Simulation summary

Crystal	Symmetry	System	Functional	ΔHf [eV per atom]
orthorhombic CoPt2Al2	Imm2	-	PET-OMat-S (machine-learned potential)	-0.52
PdPtNi6	P-6m2	1 + 1 superlattice	PET-OMat-S (machine-learned potential)	-0.01
cubic RhBiS	P213	-	hybrid DFT (HSE06)	-0.59
hexagonal Hf2HgN	P63/mmc	-	OFR2	-1.14